DFT results

Crystal, System, Method, Remark, Result
adsorbate-free Ru(0001), "surface Ru atom (bonded to 9 Ru, and to 2 C and Ru of the adsorbate; 0.1 Å above the adsorbate-free surface's top heavy atom) beside intact adsorbed (benzene)(1,3-cyclohexadiene)ruthenium, 0.99 nm⁻² coverage", PBEsol ΔSCF on r²SCAN+rVV10 geometries, "its lab check passed, but had no case like this; partly dissociated, with a bond stretched by over 18%; at best metastable, as a reacted form is lower", Ru 3d5/2 XPS peak position on a Fermi-referenced binding-energy scale calibrated with one measured line 279.78 eV; Ru 3d5/2 chemical shift referenced to the substrate's own Ru 3d5/2 line -0.21 eV
reduced-density amorphous InGaZnO₄ (ρ = 5.24 g cm⁻³), "Ga atom (bonded to 4 O at 1.84 to 1.88 Å), non-defective cell, melt-quench realization 2", r²SCAN with semicore states, such values missed their lab check; a learned potential made the glass, ⁷¹Ga quadrupolar coupling constant C_Q 19.9 MHz